Simulation summary

Within PBEsol with a finer k-mesh on r2SCAN+rVV10 geometries, a wurtzite-type Al0.67Sc0.33N(0001) capacitor with Ti-terminated TiN(111) electrodes at zero bias (8 cation planes thick, ordered alloy with zigzag chains of the rarer cation, rock-salt TiN strained to fit the film, single domain, with Ga in place of all the outermost cations at its top interface, at the bottom electrode) (remark: the same calculation in r2SCAN+rVV10 missed its lab check; the electrode is strained by up to 5.6%; an interface reacted; carriers spilled into the film in r2SCAN+rVV10, so barriers and fields reflect a pinned band edge, not the interface; includes any change in the interface's bonding) is found to have a change in the interfacial barrier EC − EF on ferroelectric switching (P away from minus toward the electrode) of -1.29 eV. a shorted capacitor of polar (Pca21) HfO2 (111) between Ru(0001) electrodes (6 cation planes thick, hcp Ru strained to fit the film, abrupt single-domain model, polarization counted from cubic fluorite, with 1 O removed for each outermost cation at its top interface, at the top electrode) was studied in LDA on r2SCAN+rVV10 geometries (remark: the same calculation in r2SCAN+rVV10 missed its lab check; includes any change in the interface's bonding), where its change in the interfacial barrier EC − EF on ferroelectric switching (P away from minus toward the electrode) equals 0.23 eV. Within LDA on r2SCAN+rVV10 geometries, the W/o-Hf0.5Zr0.5O2/W stack in short circuit ((001)-oriented Pca2_1 film, (110)-oriented metal) (8 cation planes thick, ordered alloy, bcc W strained to fit the film, abrupt single-domain model, polarization counted from cubic fluorite, with Zr in place of all the outermost cations at its top interface, at the top electrode) (remark: the same calculation in r2SCAN+rVV10 missed its lab check; includes any change in the interface's bonding) is found to have a change in the interfacial barrier EC − EF on ferroelectric switching (P away from minus toward the electrode) of -0.45 eV. Within PBEsol with a finer k-mesh on r2SCAN+rVV10 geometries, the Pt(111)/w-AlN(0001)/Pt(111) capacitor in short circuit (8 cation planes thick, fcc Pt strained to fit the film, abrupt single-domain model, with 1/3 N added for each outermost cation at its top interface, at the bottom electrode) (remark: the same calculation in r2SCAN+rVV10 missed its lab check; an electrode reconstructed; includes any change in the interface's bonding) is found to have a change in the interfacial barrier EC − EF on ferroelectric switching (P away from minus toward the electrode) of -0.03 eV. a short-circuited TiN(111)/HfO2(001)/TiN(111) capacitor with a polar Pca2_1 film and Ti-terminated electrodes (8 cation planes thick, rock-salt TiN strained to fit the film, abrupt single-domain model, polarization counted from cubic fluorite, with 1/2 O removed and 1/2 F added for each outermost cation at its top interface, at the bottom electrode) was studied in PBEsol with a finer k-mesh on r2SCAN+rVV10 geometries (remark: the same calculation in r2SCAN+rVV10 missed its lab check; includes any change in the interface's bonding), where its change in the interfacial barrier EC − EF on ferroelectric switching (P away from minus toward the electrode) equals -0.18 eV. a short-circuited TiN(111)/Hf0.5Zr0.5O2(001)/TiN(111) capacitor with a polar Pca2_1 film and Ti-terminated electrodes (8 cation planes thick, ordered alloy, rock-salt TiN strained to fit the film, abrupt single-domain model, polarization counted from cubic fluorite, with 1/6 O removed for each outermost cation at its top interface, at the bottom electrode) was studied in PBEsol on r2SCAN+rVV10 geometries (remark: the same calculation in r2SCAN+rVV10 missed its lab check; a band edge is near the Fermi level in r2SCAN+rVV10, so carriers may spill into the film; electrons in the film probably pin an interface's barrier; includes any change in the interface's bonding), where its change in the interfacial barrier EC − EF on ferroelectric switching (P away from minus toward the electrode) equals 0.37 eV. Within LDA on r2SCAN+rVV10 geometries, a shorted capacitor of polar (Pca21) Hf0.5Zr0.5O2 (001) between Si-ended CoSi2(001) electrodes (8 cation planes thick, ordered alloy, fluorite-type CoSi2 strained to fit the film, abrupt single-domain model, polarization counted from cubic fluorite, with 1/2 N added for each outermost cation at its top interface, at the top electrode) (remark: the same calculation in r2SCAN+rVV10 missed its lab check; the electrode is strained by up to 5.1%; includes any change in the interface's bonding) is found to have a change in the interfacial barrier EC − EF on ferroelectric switching (P away from minus toward the electrode) of 0.21 eV. Within PBEsol with a finer k-mesh on r2SCAN+rVV10 geometries, a short-circuited Ir(111)/Hf0.5Zr0.5O2(111)/Ir(111) capacitor with the film in the ferroelectric Pca2_1 phase (6 cation planes thick, ordered alloy, fcc Ir strained to fit the film, abrupt single-domain model, polarization counted from cubic fluorite, with 1/2 O removed and 1/2 N added for each outermost cation at its top interface, at the top electrode) (remark: the same calculation in r2SCAN+rVV10 missed its lab check; includes any change in the interface's bonding) is found to have a change in the interfacial barrier EC − EF on ferroelectric switching (P away from minus toward the electrode) of 0.22 eV.